polar orthorhombic (Pca21) HfO2 with Si on 6.25% of the cation sites ((001) film, -3% biaxial strain, Hf30Si2O64 SQS cell, homogeneous polarization switching via Pbcm with O crossing the cation planes) was studied in r2SCAN+rVV10, where its mean travel of the anions relative to the cations equals 0.728 Å and its effective charge of an anion over its travel equals -1.99 e. Within r2SCAN+rVV10, the polar o-phase of HfO2 (Pca2₁) ((111) film, +3% biaxial strain, homogeneous switching via the tetragonal phase) (remark: the tetragonal structure is no minimum here, so the path may pass by others) is found to have a mean travel of the anions relative to the cations of 0.494 Å and an effective charge of an anion over its travel of -1.92 e. Within r2SCAN+rVV10, polar orthorhombic (Pca21) HfO2 with Ce on 6.25% of the cation sites ((111) film, +2% biaxial strain, Hf30Ce2O64 SQS cell, homogeneous polarization switching via Pbcm with O crossing the cation planes) is found to have a mean travel of the anions relative to the cations of 0.762 Å and an effective charge of an anion over its travel of -2.05 e. Within r2SCAN+rVV10, polar orthorhombic (Pca21) ZrO2 with Y on 6.25% of the cation sites and Nb on 6.25% of the cation sites (stress-free, one quasi-random Zr28Y2Nb2O64 cell, uniform polarization reversal with the polar and spacer layers swapping roles) is found to have a mean travel of the anions relative to the cations of 0.572 Å and an effective charge of an anion over its travel of -1.98 e. Within r2SCAN+rVV10, Al–Ce co-doped polar o-phase HfO2 (Pca2_1) with Al on 6.25% and Ce on 3.12% of cation sites, compensated by vacancies on 1.56% of O sites (zero stress, one Hf29Al2CeO63 SQS supercell, coherent switching path through the t-phase) (remark: the tetragonal structure is distorted) is found to have a mean travel of the anions relative to the cations of 0.498 Å and an effective charge of an anion over its travel of -1.93 e. polar orthorhombic (Pca21) HfO2 with Ti on 12.5% of the cation sites (zero stress, one Hf28Ti4O64 SQS supercell, coherent switching, oxygen moving across the cation planes, Pbcm pathway) was studied in r2SCAN+rVV10, where its mean travel of the anions relative to the cations equals 0.693 Å and its effective charge of an anion over its travel equals -2.04 e. polar orthorhombic (Pca21) Hf0.5Zr0.5O2 with Ce on 6.25% of the cation sites ((001) film at -3% biaxial strain, one quasi-random Hf15Zr15Ce2O64 cell, uniform polarization reversal with oxygen crossing the cation planes, through Pbcm) was studied in r2SCAN+rVV10, where its mean travel of the anions relative to the cations equals 0.700 Å and its effective charge of an anion over its travel equals -1.95 e. polar orthorhombic HfO2 (space group Pca2_1) with 3.12% of the cations replaced by In and 3.12% by Nb (zero stress, one Hf30InNbO64 SQS supercell, coherent switching path through the t-phase) was studied in r2SCAN+rVV10, where its mean travel of the anions relative to the cations equals 0.570 Å and its effective charge of an anion over its travel equals -1.95 e. Within r2SCAN+rVV10, calcium- and niobium-codoped wurtzite GaN, with 4.17% and 2.08% of cation sites occupied, respectively (σ = 0, Ga45Ca2NbN48 SQS (one configuration), homogeneous P reversal, wurtzite → h-BN-like → inverted wurtzite) is found to have a mean travel of the anions relative to the cations of 1.271 Å and an effective charge of an anion over its travel of -2.98 e. Within r2SCAN+rVV10, La–Sc co-doped polar o-phase Hf0.5Zr0.5O2 (Pca2_1) with La on 3.12% and Sc on 3.12% of cation sites, compensated by vacancies on 1.56% of O sites (zero stress, one Hf15Zr15LaScO63 SQS supercell, coherent switching, oxygen moving across the cation planes, Pbcm pathway) is found to have a mean travel of the anions relative to the cations of 0.694 Å and an effective charge of an anion over its travel of -2.03 e. Gd–Ti co-doped polar o-phase ZrO2 (Pca2_1) with Gd on 12.5% and Ti on 6.25% of cation sites, compensated by vacancies on 3.12% of O sites (zero stress, one Zr26Gd4Ti2O62 SQS supercell, coherent switching, oxygen moving across the cation planes, Pbcm pathway) was studied in r2SCAN+rVV10 (remark: the polar phase is strongly distorted), where its mean travel of the anions relative to the cations equals 0.776 Å and its effective charge of an anion over its travel equals -1.99 e. Within r2SCAN+rVV10, polar orthorhombic (Pca21) HfO2 with Gd on 12.5% of the cation sites and Ta on 12.5% of the cation sites (stress-free, one quasi-random Hf24Gd4Ta4O64 cell, uniform polarization reversal through the tetragonal structure) is found to have a mean travel of the anions relative to the cations of 0.571 Å and an effective charge of an anion over its travel of -1.96 e. Within r2SCAN+rVV10, wurtzite-type GaN with lutetium substituted on 16.7% of the cation sites (uniform switching path through layered-hexagonal, (0001) film, ε_biax = -2%, one quasirandom Ga40Lu8N48 cell) is found to have a mean travel of the anions relative to the cations of 1.335 Å and an effective charge of an anion over its travel of -2.91 e. Within r2SCAN+rVV10, polar orthorhombic (Pca21) HfO2 with Si on 6.25% of the cation sites and uncompensated vacancies on 1.56% of the O sites (stress-free, one quasi-random Hf30Si2O63 cell, uniform polarization reversal with the polar and spacer layers swapping roles) is found to have a mean travel of the anions relative to the cations of 0.448 Å and an effective charge of an anion over its travel of -1.93 e. Within r2SCAN+rVV10, polar orthorhombic HfO2 (space group 29) with cation-site Ba at 3.12% and compensating O vacancies on 1.56% of the O sublattice ((111) film with εxx = εyy = -1% in the film plane, one Hf31BaO63 SQS supercell, homogeneous reversal, former spacer layers carrying the polarization afterwards and former polar layers acting as spacers) is found to have a mean travel of the anions relative to the cations of 0.550 Å and an effective charge of an anion over its travel of -1.95 e. Within r2SCAN+rVV10, polar orthorhombic ZrO2 (space group 29) with cation-site Mg at 3.12% and compensating O vacancies on 1.56% of the O sublattice ((001) film with εxx = εyy = -1% in the film plane, one Zr31MgO63 SQS supercell, homogeneous reversal, former spacer layers carrying the polarization afterwards and former polar layers acting as spacers) is found to have a mean travel of the anions relative to the cations of 0.558 Å and an effective charge of an anion over its travel of -2.01 e.